First-principles data

Task: estimate the DFT-PBEsol result for ScPd$_2$AgGa$_2$ [P$\bar{3}$m1, trigonal].
Answer: mean atomic volume 16 Å^3/atom

Q: What does DFT-HSE06 give for Sc$_2$RuIr [P4/mmm, tetragonal]?
A: The G$_H$ is 85.39 GPa, the E$_{VRH}$ is 219.3 GPa, the elastic stiffness c11 is 302.9 GPa, the elastic stiffness c12 is 102.9 GPa, the elastic stiffness c13 is 100.4 GPa and the elastic stiffness c33 is 310.9 GPa.